Task: estimate the r2SCAN result for KMgP3O9 (space group R3).
Answer: average electron effective mass 0.57 m_0

Q: What does r2SCAN give for triclinic Ni4Pt7 (space group P-1)?
A: The bulk modulus B is 228 GPa.

Q: What does r2SCAN give for LiCdF4 (space group P-1)?
A: The total magnetic moment per atom is 0.17 μ_B/atom.

Q: What does r2SCAN give for monoclinic Cu6NiPd3 (space group P21/m)?
A: The V/N is 12.4 Å^3/atom.

Q: What does r²SCAN+U shifted to the HSE06 gap give for Na2LiUO4 (space group I4/mmm)?
A: The long-wavelength index of refraction is 1.83, the optical dielectric constant is 3.36, the refractive index at 589 nm is 1.87, the birefringence Δn at long wavelengths is 0.112, the birefringence Δn at 589 nm is 0.114 and the Abbe number (νd) is 37.

Task: estimate the r²SCAN+rVV10 shifted to the HSE06 gap result for monoclinic C4H10N4S2 (space group P21/c).
Answer: long-wavelength index of refraction 1.76, optical dielectric constant 3.11, refractive index at 589 nm 1.80, birefringence Δn at long wavelengths 0.286, birefringence Δn at 589 nm 0.318 and Abbe number (νd) 29

Q: What does r2SCAN give for monoclinic PdPtSb2Y2 (space group Pm)?
A: The first-neighbor distance r(Pd–Sb) is 2.83 Å, the first-neighbor distance r(Pt–Sb) is 2.84 Å, the first-neighbor distance r(Y–Pd) is 2.84 Å and the first-neighbor distance r(Y–Pt) is 2.84 Å.

Q: What does r²SCAN+rVV10 give for rhombohedral CsCu3K2P2 (space group R-3m)?
A: The density of states effective mass for electrons is 0.42 m_0, the electron effective density of states (Nc) at 300 K is 6.7e+18 cm⁻³, the energy of the next conduction band above the lowest one is 0.48 eV, the hole effective mass is 0.95 m_0, the DOS effective mass m*_DOS (holes) is 1.8 m_0 and the hole effective density of states (Nv) at 300 K is 6.1e+19 cm⁻³.

Task: estimate the r²SCAN+rVV10 result for MnAsTe4 (space group P2/m).
Answer: average partial charge on manganese by Bader partitioning 0.84 e, average partial charge on arsenic by Bader partitioning 0.15 e and average partial charge on tellurium by Bader partitioning -0.25 e

Q: What does r2SCAN give for cubic Co2GeTi (space group Fm-3m)?
A: The number of electrons in occupied 4p states per Ge atom is 3.3 and the Ge 4p-band center vs. EF (occupied states) is -4.54 eV.

Task: estimate the r²SCAN+rVV10 result for monoclinic Al2Br8Ra (space group P2/c).
Answer: avg. Bader vol. (Ra) 32.3 Å³, avg. Bader vol. (Al) 5.3 Å³ and avg. Bader vol. (Br) 41.6 Å³

Q: What does r2SCAN give for rhombohedral BaCaMg17 (space group R3m)?
A: The nearest-neighbour Mg–Mg distance is 3.02 Å, the first-neighbor distance r(Ca–Mg) is 3.62 Å and the first-neighbor distance r(Ba–Mg) is 3.73 Å.

Q: What does r2SCAN give for hexagonal AsPt2 (space group P63/mmc)?
A: The optical absorption per unit volume of a small spherical particle in water between 400 and 700 nm is 15 μm²/μm³ and the optical absorption per unit volume of a small spherical particle in water between 700 and 1350 nm is 3.4 μm²/μm³.

Q: What does r2SCAN give for orthorhombic GaSn3V12 (space group Pmmm)?
A: The V/N is 15.3 Å^3/atom.

Task: estimate the r2SCAN result for CaLaAuSi3 (space group Fmmm).
Answer: reflectance at 450 nm 44 %, reflectance at 550 nm 46 %, reflectance at 633 nm 41 % and reflectance at 650 nm 42 %

Task: estimate the r2SCAN result for monoclinic silver diphosphide (space group C2/m).
Answer: number of electrons in occupied 4d states per Ag atom 9.8, Ag 4d-band center vs. EF (occupied states) -4.73 eV, number of electrons in occupied 3p states per P atom 3.5 and P 3p-band center vs. EF (occupied states) -4.57 eV

Task: estimate the r²SCAN+rVV10 result for triclinic GaS9Y5 (space group P-1).
Answer: elastic tensor component C44 26.7 GPa, elastic tensor component C55 25.6 GPa, elastic tensor component C66 40.2 GPa, elastic tensor component C14 -2.0 GPa, elastic tensor component C15 4.0 GPa and elastic tensor component C16 -1.2 GPa

Q: What does r²SCAN+rVV10 give for monoclinic GaI4LiNa2 (space group P2/m)?
A: The first-neighbor distance r(Li–I) is 3.09 Å, the first-neighbor distance r(Na–I) is 3.14 Å and the first-neighbor distance r(Ga–I) is 3.22 Å.

Task: estimate the r²SCAN+SOC result for monoclinic AgCa2LaS4 (space group P2/m).
Answer: valence-band spin-splitting energy 0.00 meV, linear-in-k valence-band spin-splitting parameter 0.00 eV Å, conduction band spin-splitting energy 0.00 meV and CB spin-splitting coefficient α 0.00 eV Å

Q: What does r2SCAN give for cubic IrMnRuTa (space group F-43m)?
A: The reflectance trough wavelength is 690 nm and the reflectivity at the bottom of the spectral dip is 47 %.

Q: What does r²SCAN+rVV10 give for trigonal Se2Te4V3 (space group P3m1)?
A: The magnitude of the V spin magnetic moment with spin-orbit coupling is 1.21 μ_B.

Task: estimate the r²SCAN+SOC result for tetragonal CrPt14Rh (space group P4/mmm).
Answer: magnetocrystalline anisotropy constant -0.20 MJ/m³ and MCA energy -0.31 meV per magnetic atom

Q: What does r2SCAN give for tetragonal Cu3Pd12V (space group P4/mmm)?
A: The V/N is 14.2 Å^3/atom.

Q: What does r²SCAN+rVV10 give for tetragonal CsI4KSn (space group I4mm)?
A: The cesium electric field gradient (Vzz) is -2.26 ×10²¹ V/m², the (Vxx − Vyy)/Vzz at the Cs site is 0.00, the magnitude of the Cs quadrupole coupling constant is 0.187 MHz, the Cs NQR frequency ν_NQR (highest line) is 0.040 MHz, the potassium electric field gradient (Vzz) is -0.80 ×10²¹ V/m² and the (Vxx − Vyy)/Vzz at the K site is 0.00.

Task: estimate the r²SCAN shifted to the HSE06 gap result for monoclinic ErF7Pt (space group P21/c) (remark: 4f levels left out).
Answer: direct optical absorption onset E_onset at 1 μm⁻¹ 4.79 eV, theoretical excess of the optical onset over the energy gap 0.19 eV, direct optical absorption onset E_onset at 10 μm⁻¹ 5.11 eV, direct-transition absorption coefficient α(589 nm) 0.00 per μm and ideal solar cell efficiency for a 0.5 μm thick absorber with direct absorption only 0.0 %

Q: What does r²SCAN+U give for orthorhombic Co2F2O3Te (space group Pnma)?
A: The pressure coefficient of the band gap dE_g/dP is -24.8 meV/GPa, the theoretical volumetric deformation potential of the energy gap is 1.99 eV, the theoretical V(∂Eg^dir/∂V) is 1.72 eV, the normalized volume derivative of the magnetic moment, (V/M)(dM/dV) is 0.04 and the bulk modulus is 80.2 GPa.

Task: estimate the r2SCAN result for monoclinic Ga3Hf2Ir (space group Cm).
Answer: theoretical Eg 0.00 eV

Task: estimate the r2SCAN result for orthorhombic InPdY (space group Pnma).
Answer: number of electrons in occupied 4d states per Y atom 1.9, Y 4d-band center vs. EF (occupied states) -2.36 eV, number of electrons in occupied 4d states per Pd atom 9.3, Pd 4d-band center vs. EF (occupied states) -3.49 eV, number of electrons in occupied 5s states per In atom 1.1 and In 5s-band center vs. EF (occupied states) -6.06 eV

Q: What does r2SCAN give for tetragonal Au2CaS2 (space group I41/amd)?
A: The magnitude of the S quadrupole coupling constant is 12.5 MHz and the S NQR frequency ν_NQR (highest line) is 6.41 MHz.

Task: estimate the r²SCAN+rVV10 result for La3RuBr3 (space group I4132).
Answer: imaginary part of the interband dielectric function at 3 eV 6.0 and imaginary part of the interband dielectric function at 5 eV 5.8

Task: estimate the r2SCAN result for tetragonal Nb4RuV (space group P4/mmm).
Answer: Nb 4d projected DOS at the Fermi level (states/eV per Nb atom) 0.68, V 3d projected DOS at the Fermi level (states/eV per V atom) 1.20 and Ru 4d projected DOS at the Fermi level (states/eV per Ru atom) 0.41

Q: What does r²SCAN+SOC give for tetragonal CsCuF4 (space group I4/mcm)?
A: The valence-band spin-splitting energy is 0.00 meV, the linear-in-k valence-band spin-splitting parameter is 0.00 eV Å, the conduction band spin-splitting energy is 0.00 meV and the CB spin-splitting coefficient α is 0.00 eV Å.